Calculations on Al2Si2P3Br3 (P31m) with r2SCAN+D3(BJ) yield a volume of 27 A^3/atom.
With rMS-RPBEl, we obtain for tin replacing indium (Sn_{In}) (12-fold site) in In5IrCe (P4/mmm, no. 123) (substituted fraction x = 1/20) a density of states within about 0.4 eV of the Fermi energy of 0.756 states/eV per atom, a near-EF spin polarization of 42.39 %, a net spin magnetization integrated over the cell of 4.047 μ_B and a maximum local spin moment of 0.771 μ_B.
With r2SCAN, we obtain for aluminum replacing cobalt (Al_{Co}) in PdCo2Sc3 (P4/mmm, no. 123) (substituted fraction x = 1/8) a lattice parameter along the a axis of 3.215 Å, a lattice constant c of 9.675 Å, a ⟨dNN⟩ (dopant site, 8-fold coordination) of 2.817 Å and a relative change in volume per atom of 2.054 %.
With PBEsol, we obtain for the (010) surface of nickel tungsten oxide (P2/c, no. 13) (t_film = 5.6 Å) (remark: not the ground state) a net spin moment of 0.3 Bohr magnetons per atom.
Calculations on the (110) surface of GaLa3O (P4/mmm, no. 123) (t_film = 10.7 Å) with HSE06 (remark: doubtful: it includes the strain energy of another functional's geometry) yield a surface energy of 0.6 J m⁻².
Calculations on ScCsS2 (P63/mmc, no. 194) with DD-RSH-CAM yield a computed widest gap in the density of states around EF of 3.323 eV and a computed ε(lowest unoccupied) − ε(highest occupied) of 3.323 eV.
With LDA, we obtain for the (101) surface of NbSiSb (P4/nmm, no. 129) (t_film = 13.3 Å) (remark: doubtful: it includes the strain energy of another functional's geometry) a surface energy of 1.9 J m⁻².
Calculations on the (001) surface of BiCa2F (P21/c, no. 14) (t_film = 6.9 Å) with vdW-DF3-opt1 (remark: doubtful: it includes the strain energy of another functional's geometry) yield a surface energy of 0.5 J m⁻².
With r2SCAN, we obtain for a neutral nickel-on-cobalt antisite (Ni_{Co}) (site 3 of 4) in NiCo7Fe8 (I4/mmm, no. 139) (32-atom host supercell) an average outward displacement of the defect's nearest neighbors of 0.006 Å and a maximum host-atom displacement of 0.051 Å.
With optB88-vdW, we obtain for a neutral native germanium interstitial (Ge_{i}) in InSc4GeC2 (P-6m2, no. 187) (32-atom host supercell) a density of states within about 0.4 eV of the Fermi energy of 0.355 states/eV per atom.
Calculations on the (010) surface of MoW2Ta (Imm2, no. 44) (t_film = 11.2 Å) with vdW-DF3-opt1 yield a computed energy band gap of 0.0 eV.
With PBEsol, we obtain for a neutral native sulfur interstitial (S_{i}) in B3 magnesium monosulfide (54-atom simulation cell, Mg-rich chemical potentials) a defect formation enthalpy ΔHf of 4.3 eV.
With PBEsol, we obtain for a neutral Ga vacancy (site 5 of 5) in InGa5P3As3 (P3m1) (36-atom cell, from the pure elements) (remark: doubtful) a defect formation enthalpy ΔHf of 3.1 eV.
With BEEF-vdW, we obtain for gallium replacing zinc (Ga_{Zn}) in Zn4RuSc2 (P4/nmm, no. 129) (substituted fraction x = 1/16) a density of states within about 0.4 eV of the Fermi energy of 0.349 states/eV per atom.
Calculations on selenium replacing arsenic (Se_{As}) in Cu3AsS4 (Pmn21, no. 31) (substituted fraction x = 1/4) with HSE06 yield a substitution energy E_sub of 2.4 eV.
With r2SCAN+D3(BJ), we obtain for In3BiSSeTe4 (Cm) a density of states within about 0.4 eV of the Fermi energy of 0.274 states/eV per atom and an enthalpy of mixing ΔH_mix from the Cm end members In4SSeTe4 and Bi4SSeTe4 of 0.029 meV/atom.
With HSE06, we obtain for cobalt replacing palladium (Co_{Pd}) in InPdTiMg (P4mm, no. 99) (Co doping level: 12.5%) a density of states within about 0.4 eV of the Fermi energy of 0.476 states/eV per atom.
Calculations on tellurium replacing sulfur (Te_{S}) in ZnBeS2 (P-4m2, no. 115) (substituted fraction x = 1/16) with r2SCAN+D3(BJ)-ATM yield a substitution energy E_sub of 1.9 eV.
Calculations on the (110) surface of Ru2HfGe (Fm-3m, no. 225) (t_film = 8.8 Å) with PBEsol yield a work function Φ of 4.3 eV.
With r2SCAN, we obtain for InMnGaF6 (P312) a hole effective mass (harmonic mean over directions) of 2.821 m_0 and a maximum local spin moment of 4.437 μ_B.
Calculations on the (100) surface of WV8 (I4/mmm, no. 139) (t_film = 8.9 Å) with HSE06 (remark: doubtful: it includes the strain energy of another functional's geometry) yield a surface energy of 2.7 J m⁻².
With r2SCAN, we obtain for aluminum replacing platinum (Al_{Pt}) in SnPt3Ca2 (R-3m, no. 166) (substituted fraction x = 1/12) a substitution energy E_sub of 0.5 eV.
Calculations on Nb substituting for Cd in zinc-blende CdTe (F-43m) (25% Nb) with r2SCAN yield a net spin magnetization integrated over the cell of 2.969 μ_B and a maximum local spin moment of 2.000 μ_B.
With r2SCAN, we obtain for cobalt replacing iron (Co_{Fe}) in FeSbSe (P21/c, no. 14) (substituted fraction x = 1/12) (remark: doubtful: the cells may differ in a second way, such as a distortion that only some of them made, so their differences needn't come from the stated change) a ⟨dNN⟩ (dopant site, 7-fold coordination) of 2.576 Å.
Calculations on the (110) surface of VZr4CN4 (I4mm, no. 107) (t_film = 6.8 Å) with PBEsol yield a work function Φ of 2.7 eV.
Calculations on a neutral missing arsenic atom (V_{As}) (site 3 of 4) in Al3As2Sb (Pm, no. 6) (48-atom cell, chemical potentials of the pure elements) with PBEsol yield a defect formation enthalpy ΔHf of 3.8 eV.
With r2SCAN+rVV10, we obtain for a neutral In vacancy in InGaAl2O6 (R-3) (40-atom cell) a net spin magnetization integrated over the cell of 3 μ_B and a maximum local spin moment of 0.321 μ_B.
Calculations on indium replacing silver (In_{Ag}) in Ag2Mo5 (I4/mmm, no. 139) (substituted fraction x = 1/10) with HSE12s (remark: doubtful: the cells may differ in a second way, such as a distortion that only some of them made, so their differences needn't come from the stated change) yield a density of states within about 0.4 eV of the Fermi energy of 0.488 states/eV per atom.
With PET-OMat-S (machine-learned potential), we obtain for rhodium replacing indium (Rh_{In}) in indium mononitride (F-43m, no. 216) (substituted fraction x = 1/16) a substitution energy E_sub of 3.0 eV.
Calculations on a thin (0001)-oriented layer of Y3Ca (approximately 11 Å in thickness, {0001}-oriented with respect to the parent hexagonal axes) with PBEsol yield a density of states within about 0.2 eV of the Fermi energy of 2.621 states/eV per atom.
With r2SCAN+rVV10, we obtain for gallium replacing cadmium (Ga_{Cd}) (site 1 of 2) in ZnCdMg2O4 (Pm, no. 6) (substituted fraction x = 1/4) (remark: doubtful: it includes the strain energy of another functional's geometry) a substitution energy E_sub of -1.3 eV.
With r2SCAN+D3(BJ), we obtain for nitrogen replacing oxygen (N_{O}) (4-fold site) in LaBa2SbO6 (C2/m, no. 12) (substituted fraction x = 1/24) a net spin magnetization integrated over the cell of 1 μ_B and a maximum local spin moment of 0.701 μ_B.